Relaxed structures from a DFT study of Si on S's site in Ge4Se3S (P-1)

They can include metastable forms and reference structures, such as a clean host or a free molecule. Learned potentials proposed many of the starting structures, and made any amorphous part.

A periodic cell (Ge72S17Se54Si, charge +4), relaxed in r2SCAN+rVV10:
144
Lattice="7.2487 8.5952 -10.8559 7.1351 8.7137 10.8612 10.3895 -8.62 10.8881" pbc="T T T"
Se 7.973 9.238 -7.149
S 5.496 6.403 -7.049
Ge 7.858 6.625 -6.74
Ge 10.29 7.365 -4.871
Ge 7.549 4.698 -4.034
Se 10.101 5.011 -3.889
S 12.446 7.958 -3.904
Se 8.348 8.233 -2.698
Se 11.727 10.81 -1.763
Ge 9.123 10.608 -1.736
Se 4.663 2.177 -1.65
Se 10.562 2.244 -1.618
Se 13.027 5.076 -1.631
Ge 2.159 1.834 -1.48
Se 7.097 4.947 -1.486
Ge 12.78 7.614 -1.508
Ge 11.716 13.377 -1.464
Ge 8.047 1.837 -1.407
Ge 13.902 1.873 -1.4
Ge 4.558 4.692 -1.361
Ge 10.516 4.779 -1.374
Ge 6.996 7.243 -0.442
Ge 17.65 1.097 1.081
Ge 6.089 1.046 1.298
Ge 11.916 1.084 1.32
Ge 14.264 4.013 1.29
Ge 10.955 6.871 1.33
Ge 15.621 12.591 1.349
Ge 8.494 3.826 1.384
Ge 16.682 6.825 1.352
Ge 13.253 9.737 1.394
Se 3.567 0.657 1.559
Se 9.427 0.684 1.643
Se 15.232 0.688 1.613
Se 5.969 3.587 1.63
Se 11.784 3.625 1.615
Se 8.412 6.433 1.607
Se 14.169 6.531 1.619
Se 10.721 9.384 1.56
Se 13.101 12.272 1.621
Se 17.719 3.567 1.696
Se 16.621 9.328 1.708
Se 15.566 15.145 1.661
S 3.116 3.571 3.696
S 14.67 3.603 3.733
S 4.202 -2.262 3.839
S 10.019 -2.213 3.809
Se 6.476 0.719 3.816
Se 12.34 0.723 3.849
S 8.9 3.592 3.768
Se 11.21 6.519 3.842
S 7.819 9.369 3.816
S 13.65 9.376 3.786
Se 17.146 6.383 3.941
Se 5.386 6.521 3.86
Se 16.02 12.276 3.87
Ge 3.296 1.167 4.01
Ge 16.924 3.943 3.982
Ge 12.404 -1.854 4.146
Ge 6.632 -1.825 4.147
Ge 8.987 1.169 4.134
Ge 14.806 1.165 4.069
Ge 5.495 3.95 4.117
Ge 11.277 3.968 4.126
Ge 13.722 6.959 4.142
Ge 10.239 9.715 4.077
Ge 12.66 12.661 4.128
Ge 7.872 6.993 4.182
Ge 16.017 9.73 4.189
Ge 18.571 12.575 4.157
Ge 17.513 1.968 5.612
Ge 5.129 1.792 6.633
Ge 6.217 -3.973 6.734
Ge 8.636 -1.007 6.741
Se 19.616 2.592 6.679
Ge 7.576 4.78 6.748
Ge 19.373 5.119 6.71
Ge 9.909 7.56 6.728
Ge 15.785 7.573 6.746
Ge 12.347 10.575 6.725
Ge 18.25 10.591 6.749
Ge 12.13 -3.937 6.757
Ge 14.474 -0.821 6.831
Ge 10.949 1.796 6.756
Ge 13.418 4.764 6.751
Se 8.734 -3.56 7.013
Se 14.667 -3.442 7.046
Se 7.63 2.227 6.999
Se 13.488 2.198 7.028
S 15.832 5.11 7.017
Se 12.429 8.007 6.987
S 11.016 -0.628 7.08
S 9.966 5.136 7.055
S 21.74 5.286 7.066
Se 18.3 8.044 7.059
S 20.642 10.925 7.083
S 14.727 10.98 7.084
Si 16.678 0.512 7.471
Se 8.053 -0.638 9.234
Se 16.357 2.087 9.209
Se 7.013 5.105 9.23
Se 12.913 5.113 9.23
Se 18.789 5.11 9.206
Se 9.473 8 9.212
Se 15.355 7.987 9.229
Se 9.202 -6.399 9.297
Se 11.641 -3.527 9.252
Se 13.945 -0.619 9.288
Se 10.511 2.236 9.255
Ge 16.275 4.756 9.332
Se 21.222 8.049 9.286
Ge 11.418 -0.991 9.442
Ge 10.38 4.783 9.427
Ge 9.125 -3.853 9.507
Ge 7.988 1.896 9.508
Ge 13.81 1.903 9.543
Ge 6.969 7.635 9.493
Ge 12.836 7.647 9.486
Ge 18.708 7.677 9.559
Ge 13.057 -4.709 12.236
Ge 14.256 3.996 12.233
Ge 20.152 3.984 12.219
Ge 15.322 -1.714 12.314
Ge 11.891 1.072 12.319
Ge 17.762 1.108 12.349
Ge 10.837 6.834 12.29
Ge 22.58 6.83 12.307
Ge 16.712 6.851 12.302
Se 12.853 -2.165 12.472
Se 15.231 0.782 12.549
Se 11.74 3.614 12.519
Se 17.625 3.631 12.484
Se 14.18 6.535 12.511
Se 20.067 6.515 12.512
S 12.337 0.689 14.692
Se 14.665 3.674 14.736
Se 20.54 3.651 14.724
Ge 12.488 -1.722 14.994
Ge 17.198 4.076 14.995
Ge 14.719 1.124 15.052
Ge 16.912 1.973 17.643
Ge 14.43 -0.898 17.659
Se 16.952 -0.579 17.901
S 19.288 2.327 17.92

A periodic cell (Ge32S7Se24Si), relaxed in r2SCAN+rVV10:
64
Lattice="-11.7588 0.0165 -0.0215 3.5389 -2.9523 -10.8487 -3.7098 -11.5476 0.0072" pbc="T T T"
Ge -11.783 -13.444 -9.548
Ge -5.881 -13.441 -9.517
Ge -6.956 -7.685 -9.538
Ge -1.065 -7.664 -9.451
Ge -4.542 -4.825 -9.456
Ge -9.336 -10.591 -9.449
Ge -3.423 -10.577 -9.355
Ge 1.34 -4.805 -9.414
Se -8.388 -13.82 -9.258
Se -7.063 -5.154 -9.29
Se -2.504 -13.827 -9.167
Se -5.96 -10.912 -9.169
Se -0.093 -10.945 -9.207
Se -9.464 -8.054 -9.248
Se -1.166 -5.136 -9.151
Se -3.555 -8.048 -9.111
S -8.887 -10.952 -7.072
S -9.921 -5.179 -7.064
S -4.153 -5.128 -7.068
S -2.978 -10.946 -6.989
Se -6.565 -7.961 -7.022
Se -0.624 -7.994 -6.963
Se -7.595 -2.255 -7.044
Se -1.76 -2.206 -7.006
Ge -8.774 -13.37 -6.752
Ge -7.521 -4.806 -6.796
Ge -12.345 -10.55 -6.684
Ge -6.52 -10.513 -6.692
Ge -9.864 -7.604 -6.729
Ge -2.947 -13.35 -6.639
Ge -4.068 -7.518 -6.647
Ge -1.739 -4.729 -6.644
Ge -11.176 -4.157 -4.422
Ge -8.84 -1.282 -4.382
Ge -2.005 -7.001 -4.166
Ge -6.915 -12.656 -4.141
Ge -10.233 -9.72 -4.136
Ge -4.39 -9.749 -4.148
Se -4.363 -12.279 -3.877
Ge -8.013 -6.677 -3.883
Ge -5.715 -3.878 -3.875
S -3.229 -3.515 -3.857
Se -10.113 -12.279 -3.812
S -1.999 -9.391 -3.808
S -7.898 -9.209 -3.815
Se -11.246 -6.635 -3.827
Se -5.502 -6.392 -3.77
Si -8.818 -3.689 -3.726
Se -11.83 -3.619 -1.9
Se -9.431 -0.772 -1.827
Se -4.908 -9.326 -1.654
Se -2.477 -6.444 -1.675
Se -10.792 -9.394 -1.628
Se -3.573 -0.625 -1.625
Ge -13.311 -9.809 -1.474
Ge -7.436 -9.63 -1.461
Ge -2.577 -3.898 -1.546
Se -8.344 -6.511 -1.403
Se -5.933 -3.551 -1.4
Ge -0.136 -1.155 -1.427
Ge -10.901 -6.863 -1.277
Ge -4.948 -6.822 -1.274
Ge -8.408 -3.991 -1.326
Ge -6.068 -0.977 -1.278

A periodic cell (Ge32S7Se24Si), relaxed in r2SCAN+rVV10 with forces of up to 0.13 eV/Å left:
64
Lattice="-11.7588 0.0165 -0.0215 3.5389 -2.9523 -10.8487 -3.7098 -11.5476 0.0072" pbc="T T T"
Ge -11.812 -13.4 -9.602
Ge -5.891 -13.408 -9.511
Ge -9.338 -10.562 -9.466
Ge -6.965 -7.629 -9.532
Ge -1.093 -7.644 -9.464
Ge 1.306 -4.779 -9.458
Ge -3.435 -10.554 -9.356
Ge -4.558 -4.795 -9.427
Se -8.397 -13.793 -9.253
Se -9.475 -8.024 -9.269
Se -2.53 -13.801 -9.18
Se -5.966 -10.879 -9.162
Se -0.103 -10.9 -9.229
Se -7.074 -5.113 -9.232
Se -1.192 -5.112 -9.158
Se -3.581 -8.025 -9.114
S -8.898 -10.903 -7.078
S -9.992 -5.144 -7.083
Se -7.614 -2.174 -7.085
S -2.989 -10.925 -6.989
Se -0.632 -7.984 -6.977
Se -6.581 -7.916 -7.014
S -4.176 -5.087 -7.04
Se -1.771 -2.192 -7
Ge -8.78 -13.316 -6.752
Ge -9.877 -7.586 -6.755
Ge -12.354 -10.536 -6.697
Ge -6.53 -10.469 -6.68
Ge -7.645 -4.686 -6.718
Ge -2.961 -13.328 -6.645
Ge -4.079 -7.483 -6.643
Ge -1.755 -4.712 -6.637
Ge -11.105 -4.185 -4.495
Ge -8.804 -1.309 -4.424
Ge -4.377 -9.76 -4.155
Ge -2.003 -7.003 -4.168
Ge -6.881 -12.658 -4.131
Ge -10.223 -9.725 -4.142
Se -4.34 -12.281 -3.872
Ge -7.99 -6.735 -3.897
Se -11.233 -6.647 -3.867
Ge -5.697 -3.877 -3.866
Si -8.673 -3.775 -3.938
S -3.183 -3.513 -3.86
Se -10.095 -12.288 -3.841
S -1.989 -9.397 -3.821
S -7.881 -9.256 -3.816
Se -5.484 -6.39 -3.778
Se -11.786 -3.634 -1.924
Se -9.396 -0.786 -1.832
Se -4.899 -9.328 -1.657
Se -2.459 -6.447 -1.681
Se -10.776 -9.389 -1.634
Ge -2.533 -3.892 -1.557
Se -3.571 -0.632 -1.615
Ge -13.292 -9.826 -1.483
Ge -7.425 -9.638 -1.458
Ge -8.43 -3.988 -1.514
Se -8.339 -6.505 -1.417
Se -5.948 -3.544 -1.401
Ge -0.09 -1.184 -1.412
Ge -10.891 -6.847 -1.314
Ge -4.934 -6.82 -1.28
Ge -6.078 -0.973 -1.298

A periodic cell (Ge32S7Se24Si, charge +1, atomic moments summing to 0.6 μB), relaxed in r2SCAN+rVV10:
64
Lattice="-11.7588 0.0165 -0.0215 3.5389 -2.9523 -10.8487 -3.7098 -11.5476 0.0072" pbc="T T T"
Ge -11.795 -13.448 -9.535
Ge -5.884 -13.437 -9.505
Ge -9.341 -10.591 -9.457
Ge -6.95 -7.676 -9.549
Ge -1.073 -7.686 -9.462
Ge -4.537 -4.813 -9.456
Ge -3.425 -10.585 -9.362
Ge 1.331 -4.82 -9.424
Se -8.394 -13.813 -9.254
Se -9.457 -8.052 -9.271
Se -7.062 -5.145 -9.309
Se -2.521 -13.836 -9.173
Se -5.962 -10.91 -9.179
Se -0.093 -10.946 -9.165
Se -1.173 -5.153 -9.161
Se -3.563 -8.053 -9.134
S -8.895 -10.949 -7.082
S -9.924 -5.201 -7.071
S -4.153 -5.125 -7.072
S -3.008 -10.943 -6.994
Se -6.567 -7.964 -7.038
Se -0.63 -8.026 -6.962
Se -7.607 -2.274 -7.042
Se -1.768 -2.203 -6.998
Ge -8.793 -13.366 -6.753
Ge -9.859 -7.624 -6.757
Ge -7.522 -4.828 -6.816
Ge -2.957 -13.358 -6.662
Ge -12.387 -10.563 -6.674
Ge -6.527 -10.518 -6.703
Ge -4.064 -7.522 -6.666
Ge -1.743 -4.735 -6.661
Ge -11.186 -4.141 -4.448
Ge -8.822 -1.235 -4.281
Ge -6.885 -12.663 -4.162
Ge -2.024 -6.98 -4.168
Ge -10.234 -9.679 -4.147
Ge -4.382 -9.738 -4.148
Ge -7.989 -6.725 -3.957
Se -4.35 -12.268 -3.861
Ge -5.67 -3.89 -3.921
S -3.2 -3.527 -3.857
Se -10.129 -12.241 -3.831
S -1.995 -9.369 -3.798
S -7.89 -9.212 -3.822
Se -11.258 -6.604 -3.848
Se -5.482 -6.401 -3.791
Si -8.844 -3.666 -3.749
Se -11.804 -3.612 -1.922
Se -9.424 -0.724 -1.807
Se -4.914 -9.321 -1.654
Se -2.477 -6.445 -1.67
Se -10.789 -9.352 -1.644
Se -3.577 -0.616 -1.647
Ge -13.306 -9.746 -1.458
Ge -7.433 -9.627 -1.453
Se -8.345 -6.468 -1.468
Ge -2.556 -3.903 -1.543
Se -5.929 -3.528 -1.442
Ge -0.135 -1.151 -1.41
Ge -10.891 -6.811 -1.3
Ge -4.956 -6.816 -1.286
Ge -8.392 -3.957 -1.329
Ge -6.065 -0.961 -1.291

A periodic cell (Ge32S7Se24Si, charge +4), relaxed in r2SCAN+rVV10:
64
Lattice="-11.7588 0.0165 -0.0215 3.5389 -2.9523 -10.8487 -3.7098 -11.5476 0.0072" pbc="T T T"
Ge -5.94 -13.383 -9.597
Ge -7.109 -7.542 -9.571
Ge -4.717 -4.612 -9.59
Ge -11.84 -13.4 -9.533
Ge -9.356 -10.538 -9.458
Ge -1.047 -7.632 -9.505
Ge 1.285 -4.726 -9.467
Ge -3.46 -10.652 -9.423
Se -7.176 -5.047 -9.264
Se -2.579 -13.761 -9.22
Se -8.474 -13.692 -9.242
Se -5.988 -10.866 -9.243
Se -0.119 -10.877 -9.213
Se -9.56 -7.965 -9.25
Se -1.235 -5.109 -9.239
Se -3.537 -8.079 -9.08
S -8.923 -10.873 -7.07
S -3.031 -10.893 -7.058
S -10.033 -5.071 -7.082
Se -1.804 -2.176 -7.081
Se -6.531 -8.016 -7.013
Se -0.695 -7.951 -6.988
S -4.048 -5.133 -7.011
Se -7.734 -2.147 -7.001
Ge -9.983 -7.454 -6.783
Ge -7.664 -4.66 -6.787
Ge -1.622 -4.683 -6.796
Ge -8.945 -13.254 -6.749
Ge -2.987 -13.323 -6.7
Ge -6.516 -10.627 -6.748
Ge -0.657 -10.523 -6.746
Ge -4.038 -7.549 -6.524
Ge -4.973 -4.127 -4.982
Ge -7.834 -7.28 -4.901
Ge -0.28 -3.919 -4.213
Ge -12.914 -12.065 -4.103
Ge -4.36 -9.734 -4.081
Ge -10.285 -9.647 -4.147
Ge -2.064 -7.073 -4.061
Ge -3.171 -1.137 -4.147
Se -10.402 -12.17 -3.87
S -7.873 -9.451 -3.924
Se -11.412 -6.376 -3.892
Se -4.411 -12.24 -3.801
Se -5.523 -6.403 -3.784
S -2.827 -3.62 -3.828
S -1.926 -9.543 -3.694
Si -7.41 -4.798 -3.39
Se -11.844 -3.547 -1.655
Se -3.705 -0.677 -1.678
Se -4.905 -9.376 -1.619
Se -10.743 -9.229 -1.638
Se -2.448 -6.559 -1.584
Se -8.368 -6.265 -1.638
Se -6.134 -3.589 -1.627
Se -9.497 -0.759 -1.579
Ge -7.46 -9.66 -1.487
Ge -10.928 -6.674 -1.393
Ge -6.221 -0.994 -1.404
Ge -2.584 -4.019 -1.3
Ge -0.278 -1.037 -1.271
Ge -13.219 -9.739 -1.246
Ge -4.931 -6.897 -1.177
Ge -8.241 -4.119 -0.293

A periodic cell (Ge32S7Se24Si, charge +4), relaxed in r2SCAN+rVV10:
64
Lattice="-11.7588 0.0165 -0.0215 3.5389 -2.9523 -10.8487 -3.7098 -11.5476 0.0072" pbc="T T T"
Ge -5.944 -13.406 -9.694
Ge -7.103 -7.448 -9.694
Ge -11.757 -13.378 -9.553
Ge -1 -7.665 -9.565
Ge -3.375 -10.619 -9.507
Ge 1.382 -4.724 -9.484
Ge -9.332 -10.469 -9.362
Ge -4.585 -4.663 -9.423
Se -2.509 -13.751 -9.304
Se -1.154 -5.118 -9.328
Se -8.437 -13.705 -9.232
Se -5.916 -10.879 -9.203
Se -0.075 -10.852 -9.226
Se -3.514 -8.06 -9.217
Se -9.514 -7.929 -9.239
Se -7.087 -4.985 -9.165
Se -1.793 -2.106 -7.178
S -2.994 -10.869 -7.131
S -10.019 -5.019 -7.094
S -8.92 -10.819 -7.007
Se -6.543 -7.907 -6.999
Se -0.688 -7.93 -7.041
S -4.07 -5.082 -7.009
Ge -1.782 -4.584 -7.03
Se -7.688 -2.117 -7.007
Ge -2.935 -13.298 -6.813
Ge -0.624 -10.489 -6.762
Ge -8.873 -13.246 -6.674
Ge -9.957 -7.443 -6.742
Ge -7.651 -4.615 -6.701
Ge -6.578 -10.436 -6.567
Ge -4.036 -7.493 -6.554
Ge -0.289 -4.161 -4.986
Ge -7.661 -7.071 -4.709
Ge -12.756 -12.101 -4.159
Ge -10.158 -9.56 -4.155
Ge -5.264 -4.051 -4.235
Ge -4.271 -9.886 -4.121
Se -11.415 -6.36 -4.074
Ge -3.027 -1.216 -4.141
Ge -2.121 -7.12 -4.036
Se -10.254 -12.088 -3.882
S -7.754 -9.377 -3.931
Se -5.272 -6.553 -3.902
Se -4.249 -12.403 -3.822
S -2.779 -3.674 -3.816
S -1.862 -9.569 -3.714
Si -10.017 -4.596 -3.077
Se -8.63 -6.18 -1.808
Se -4.807 -9.43 -1.667
Se -5.823 -3.548 -1.713
Se -3.565 -0.681 -1.69
Se -10.69 -9.327 -1.588
Se -2.425 -6.591 -1.57
Se -9.365 -0.798 -1.64
Ge -7.332 -9.689 -1.528
Se -11.63 -3.721 -1.461
Ge -2.477 -4.061 -1.395
Ge -6.056 -1.024 -1.397
Ge -13.173 -9.809 -1.251
Ge -4.946 -6.923 -1.349
Ge -0.085 -1.153 -1.313
Ge -10.689 -7.048 -0.48
Ge -8.027 -4.023 -0.524

A periodic cell (Ge32S7Se24Si, charge +4), relaxed in HSE06:
64
Lattice="-11.7588 0.0165 -0.0215 3.5389 -2.9523 -10.8487 -3.7098 -11.5476 0.0072" pbc="T T T"
Ge -11.921 -13.404 -9.779
Ge -3.514 -10.625 -9.579
Ge -5.848 -13.462 -9.521
Ge -9.266 -10.601 -9.458
Ge -0.944 -7.745 -9.418
Ge -6.991 -7.635 -9.39
Ge 1.366 -4.877 -9.38
Ge -4.542 -4.778 -9.36
Se -2.563 -13.877 -9.224
Se -8.366 -13.824 -9.239
Se -5.988 -10.941 -9.161
Se -9.458 -8.06 -9.212
Se -3.499 -8.066 -9.201
Se -0.095 -10.953 -9.113
Se -1.137 -5.242 -9.134
Se -7.049 -5.109 -9.138
S -8.833 -10.922 -7.112
S -3.122 -10.928 -7.125
Se -7.492 -2.302 -7.09
S -9.945 -5.221 -7.019
S -3.994 -5.199 -6.951
Se -1.706 -2.278 -6.992
Se -6.531 -7.972 -6.94
Ge -2.956 -13.358 -6.774
Ge -8.659 -13.314 -6.773
Ge -0.88 -10.598 -6.849
Se -0.62 -8.177 -6.846
Ge -6.483 -10.541 -6.664
Ge -9.801 -7.645 -6.685
Ge -7.587 -4.905 -6.678
Ge -4.034 -7.611 -6.604
Ge -1.553 -4.814 -6.648
Ge -12.009 -12.479 -5.21
Ge -5.117 -4.218 -4.786
Se -9.918 -11.863 -4.152
Ge -3.053 -1.247 -4.169
Ge -10.21 -9.333 -4.069
Ge -1.907 -6.96 -4.057
Ge -4.315 -9.772 -4.028
Ge 0.351 -3.735 -3.997
Ge -7.852 -6.747 -3.942
S -1.924 -9.423 -3.778
Se -5.312 -6.578 -3.832
S -2.971 -3.663 -3.798
Se -4.267 -12.334 -3.747
S -7.845 -9.139 -3.72
Se -11.17 -6.359 -3.747
Si -9.238 -2.35 -3.378
Se -7.185 -3.291 -2.695
Ge -6.347 -0.961 -1.714
Se -3.743 -0.773 -1.733
Se -10.793 -9.379 -1.584
Se -2.384 -6.572 -1.564
Se -9.52 -0.849 -1.578
Ge -13.289 -9.741 -1.489
Se -4.894 -9.383 -1.535
Se -11.921 -3.567 -1.546
Ge -7.461 -9.768 -1.38
Se -8.339 -6.553 -1.409
Ge -2.664 -4.041 -1.411
Ge -10.883 -6.835 -1.258
Ge -4.894 -6.842 -1.329
Ge -0.3 -1.082 -1.256
Ge -8.452 -4.253 -0.46

A periodic cell (Ge32S7Se24Si, charge +3, net moment 1 μB), relaxed in HSE06:
64
Lattice="-11.7588 0.0165 -0.0215 3.5389 -2.9523 -10.8487 -3.7098 -11.5476 0.0072" pbc="T T T"
Ge -11.895 -13.323 -9.746
Ge -5.83 -13.462 -9.501
Ge -9.317 -10.558 -9.452
Ge -3.461 -10.624 -9.51
Ge -0.966 -7.632 -9.466
Ge -7.02 -7.659 -9.381
Ge -4.55 -4.784 -9.374
Ge 1.343 -4.774 -9.404
Se -8.358 -13.827 -9.243
Se -2.55 -13.781 -9.209
Se -5.959 -10.935 -9.185
Se -0.106 -10.873 -9.151
Se -9.491 -8.024 -9.173
Se -3.505 -8.048 -9.208
Se -7.059 -5.129 -9.165
Se -1.174 -5.118 -9.193
S -8.829 -10.938 -7.106
S -3.067 -10.856 -7.093
Se -7.501 -2.301 -7.096
S -4.018 -5.179 -6.958
S -9.971 -5.111 -7.041
Se -1.702 -2.226 -6.978
Se -6.543 -7.988 -6.93
Se -0.685 -7.928 -6.934
Ge -8.671 -13.321 -6.771
Ge -2.933 -13.256 -6.735
Ge -6.471 -10.556 -6.697
Ge -0.761 -10.465 -6.748
Ge -9.913 -7.517 -6.66
Ge -7.597 -4.857 -6.726
Ge -1.565 -4.787 -6.686
Ge -4.051 -7.59 -6.601
Ge -12.17 -12.636 -5.113
Ge -5.166 -4.212 -4.753
Ge -3.061 -1.235 -4.183
Se -10 -11.988 -4.103
Ge -4.331 -9.794 -4.068
Ge -10.215 -9.474 -4.142
Ge -1.927 -6.97 -4.078
Ge -7.876 -6.809 -3.999
Se -5.332 -6.591 -3.854
Ge -11.299 -3.823 -3.931
Se -4.266 -12.339 -3.775
S -1.93 -9.431 -3.82
S -7.858 -9.201 -3.754
Se -11.174 -6.412 -3.753
S -2.995 -3.662 -3.828
Si -9.052 -2.62 -3.247
Se -6.943 -3.392 -2.456
Se -3.697 -0.771 -1.724
Se -10.789 -9.415 -1.643
Se -4.894 -9.387 -1.576
Se -2.409 -6.57 -1.59
Se -9.481 -0.958 -1.605
Ge -6.282 -0.968 -1.632
Ge -13.267 -9.825 -1.543
Se -8.351 -6.594 -1.453
Se -11.983 -3.595 -1.507
Ge -7.45 -9.769 -1.399
Ge -2.721 -4.037 -1.448
Ge -10.874 -6.887 -1.253
Ge -4.91 -6.858 -1.337
Ge -0.266 -1.107 -1.278
Ge -8.447 -4.304 -0.461

A periodic cell (Ge32S7Se24Si, charge +2), relaxed in HSE06:
64
Lattice="-11.7588 0.0165 -0.0215 3.5389 -2.9523 -10.8487 -3.7098 -11.5476 0.0072" pbc="T T T"
Ge -7.011 -7.57 -9.577
Ge -11.777 -13.429 -9.482
Ge -5.903 -13.401 -9.529
Ge -9.319 -10.588 -9.454
Ge -0.998 -7.608 -9.536
Ge -3.421 -10.629 -9.404
Ge 1.27 -4.711 -9.432
Se -9.464 -8.009 -9.31
Ge -4.605 -4.69 -9.335
Se -2.532 -13.766 -9.16
Se -8.412 -13.73 -9.198
Se -5.949 -10.866 -9.24
Se -0.075 -10.92 -9.181
Se -3.51 -8.04 -9.179
Se -7.122 -5.075 -9.224
Se -1.2 -5.099 -9.144
S -8.87 -10.904 -7.08
S -2.998 -10.886 -7.048
Se -6.562 -7.997 -7.028
Se -0.639 -8.002 -7.038
S -9.871 -5.226 -7.027
S -4.311 -5.031 -6.976
Se -7.643 -2.231 -6.968
Se -1.801 -2.159 -7.007
Ge -9.891 -7.7 -6.809
Ge -8.827 -13.3 -6.69
Ge -3.007 -13.307 -6.653
Ge -6.482 -10.579 -6.741
Ge -12.37 -10.533 -6.712
Ge -7.446 -4.741 -6.749
Ge -1.817 -4.672 -6.643
Ge -4.127 -7.378 -6.548
Ge 0.619 -4.439 -5.036
Ge -7.723 -7.138 -4.689
Ge -2.139 -7.018 -4.154
Ge -10.257 -9.803 -4.137
Ge -4.357 -9.791 -4.11
Ge -5.449 -3.974 -4.069
Ge -3.094 -1.12 -4.129
Se -11.408 -6.699 -4.029
S -7.847 -9.407 -3.873
Se -5.338 -6.537 -3.882
S -3.052 -3.561 -3.856
Ge -8.989 -1.346 -3.878
Se -4.28 -12.309 -3.811
S -1.992 -9.387 -3.778
Se -10.212 -12.368 -3.749
Si -9.614 -3.808 -3.224
Se -8.613 -5.769 -2.212
Se -10.723 -9.265 -1.668
Se -11.494 -3.557 -1.738
Se -4.852 -9.394 -1.632
Se -2.461 -6.435 -1.643
Ge -2.458 -3.919 -1.559
Se -3.524 -0.608 -1.623
Ge -7.384 -9.635 -1.489
Ge -10.952 -6.693 -1.526
Se -5.722 -3.556 -1.501
Se -9.428 -0.575 -1.511
Ge -13.259 -9.592 -1.425
Ge -4.953 -6.879 -1.35
Ge -0.115 -1.072 -1.312
Ge -5.982 -1.023 -1.271
Ge -8.014 -3.907 -0.483

A periodic cell (Ge32S7Se24Si, charge +1, net moment 1 μB), relaxed in HSE06:
64
Lattice="-11.7588 0.0165 -0.0215 3.5389 -2.9523 -10.8487 -3.7098 -11.5476 0.0072" pbc="T T T"
Ge -11.776 -13.429 -9.479
Ge -5.915 -13.403 -9.529
Ge -6.936 -7.656 -9.533
Ge -1.061 -7.634 -9.501
Ge -9.327 -10.581 -9.434
Ge -3.44 -10.552 -9.404
Ge -4.55 -4.773 -9.436
Ge 1.301 -4.743 -9.399
Se -8.411 -13.782 -9.22
Se -5.971 -10.874 -9.208
Se -0.08 -10.927 -9.157
Se -9.436 -8.027 -9.244
Se -3.555 -8.008 -9.188
Se -7.067 -5.126 -9.243
Se -1.18 -5.102 -9.159
Se -2.525 -13.798 -9.137
S -8.887 -10.921 -7.066
S -3.025 -10.891 -7.037
Se -6.553 -7.972 -7.024
Se -0.632 -7.998 -7.015
S -9.82 -5.249 -6.994
S -4.193 -5.107 -7.046
Se -7.626 -2.258 -6.989
Se -1.796 -2.161 -7.013
Ge -7.385 -4.785 -6.757
Ge -8.819 -13.33 -6.72
Ge -6.507 -10.523 -6.724
Ge -0.64 -10.544 -6.661
Ge -9.86 -7.725 -6.737
Ge -4.058 -7.503 -6.689
Ge -1.771 -4.682 -6.673
Ge -3.001 -13.282 -6.648
Ge -11.039 -4.437 -5.023
Ge -6.822 -12.668 -4.17
Ge -2.07 -6.937 -4.169
Ge -5.406 -3.989 -4.158
Ge -10.286 -9.776 -4.129
Ge -4.428 -9.7 -4.095
Ge -7.898 -6.949 -4.138
Ge -12.871 -12.614 -4.022
Se -11.29 -6.666 -3.941
S -3.009 -3.562 -3.919
Se -10.331 -12.327 -3.794
Se -4.329 -12.227 -3.789
S -7.891 -9.355 -3.797
S -2.049 -9.296 -3.765
Se -5.37 -6.523 -3.836
Si -9.566 -3.434 -3.343
Se -11.486 -3.476 -1.847
Se -2.436 -6.384 -1.669
Se -5.846 -3.613 -1.656
Se -3.6 -0.694 -1.672
Se -10.818 -9.317 -1.645
Se -4.925 -9.342 -1.607
Se -8.306 -6.543 -1.626
Ge -2.391 -3.873 -1.638
Se -9.516 -0.484 -1.593
Ge -7.449 -9.705 -1.423
Ge -13.357 -9.522 -1.41
Ge -10.833 -6.788 -1.379
Ge -4.952 -6.802 -1.321
Ge -6.071 -1.081 -1.332
Ge -0.181 -1.045 -1.296
Ge -8.283 -4.085 -1.247

A periodic cell (Ge32S7Se24Si), relaxed in HSE06:
64
Lattice="-11.7588 0.0165 -0.0215 3.5389 -2.9523 -10.8487 -3.7098 -11.5476 0.0072" pbc="T T T"
Ge -11.774 -13.445 -9.473
Ge -5.919 -13.411 -9.527
Ge -6.929 -7.702 -9.53
Ge -1.074 -7.627 -9.482
Ge -4.553 -4.802 -9.475
Ge -9.332 -10.596 -9.441
Ge -3.442 -10.533 -9.397
Ge 1.309 -4.763 -9.399
Se -9.445 -8.05 -9.252
Se -7.07 -5.16 -9.292
Se -8.412 -13.792 -9.231
Se -5.971 -10.88 -9.197
Se -0.082 -10.946 -9.163
Se -3.564 -8.001 -9.163
Se -2.517 -13.813 -9.128
Se -1.175 -5.101 -9.142
S -8.883 -10.931 -7.072
S -4.238 -5.105 -7.08
S -3.016 -10.887 -7.029
Se -6.566 -7.976 -7.008
Se -0.633 -7.989 -7.002
S -9.805 -5.264 -7.03
Se -7.615 -2.284 -6.991
Se -1.792 -2.167 -7.012
Ge -7.357 -4.826 -6.793
Ge -8.811 -13.342 -6.728
Ge -6.51 -10.525 -6.715
Ge -0.633 -10.54 -6.653
Ge -9.857 -7.725 -6.744
Ge -4.082 -7.478 -6.675
Ge -3.007 -13.28 -6.64
Ge -1.789 -4.692 -6.637
Ge -11.045 -4.383 -5.056
Ge -6.832 -12.655 -4.161
Ge -2.035 -6.936 -4.16
Ge -12.864 -12.617 -4.119
Ge -10.271 -9.775 -4.121
Ge -4.419 -9.694 -4.093
Ge -5.45 -3.953 -4.083
Ge -7.927 -6.89 -4.043
Se -11.258 -6.656 -3.941
S -3.033 -3.547 -3.923
Se -10.287 -12.322 -3.819
Se -4.326 -12.227 -3.81
S -7.887 -9.323 -3.787
S -2.038 -9.299 -3.772
Se -5.385 -6.493 -3.809
Si -9.455 -3.459 -3.443
Se -11.44 -3.504 -1.938
Se -2.42 -6.37 -1.662
Ge -2.338 -3.856 -1.662
Se -3.587 -0.683 -1.662
Se -10.808 -9.33 -1.637
Se -4.914 -9.332 -1.603
Se -8.296 -6.527 -1.555
Se -5.842 -3.602 -1.611
Se -9.491 -0.518 -1.642
Ge -7.441 -9.694 -1.425
Ge -13.345 -9.566 -1.421
Ge -10.831 -6.791 -1.393
Ge -6.069 -1.068 -1.356
Ge -4.936 -6.787 -1.309
Ge -8.351 -4.019 -1.273
Ge -0.141 -1.095 -1.321
